Computed values

RbNa₂CuO₂ (rubidium sodium copper oxide) (space group I4/mmm) by r2SCAN -> static dielectric constant 13.2
GaAl₂N₃ (gallium aluminum nitride) (space group Imm2) by r2SCAN+D3(BJ) -> static dielectric constant 8.5
Ca₂ZnNAs (space group P2₁/m) by PBEsol (remark: doubtful) -> static dielectric constant 18.7
magnesium hexafluorotitanate (space group C2/m) by r2SCAN -> static dielectric constant 6.0
PtSn₃S₇Se (space group R3m) by PBEsol (remark: doubtful) -> static dielectric constant 13.7
Sr₂H₂BrI (space group P4mm) by r2SCAN -> static dielectric constant 8.6
Al₄NP₂As (space group Pmm2), uniaxially strained by +1% along [001], zero transverse strain by PBEsol (remark: doubtful) -> static dielectric constant 13.0
monocalcium aluminate (space group Fd3̄m) by r2SCAN+D3(BJ) -> static dielectric constant 9.4
LT-zirconium molybdate, uniaxial strain ε = +2% along [001] by PBEsol -> static dielectric constant 12.7
BaSrHf₂O₆ (barium strontium hafnium oxide) (space group R3), applied [0001]–[112̄0] shear of +2.25% by r2SCAN -> static dielectric constant 13.2
K₂MgGeS₄ (space group I4̄2m) by PBEsol -> static dielectric constant 8.1
MgIn₂SeS₃ (space group P1), uniaxial strain ε = +1.2% along [100] by r2SCAN -> static dielectric constant 8.2